Calculated properties

## Pt4 S5 Se1 Te2, sheet
PBE+D3(BJ) results
E_mix (reference: Pt2Se3Te and Pt2S3Te sheets of the same type): 8.028 meV per atom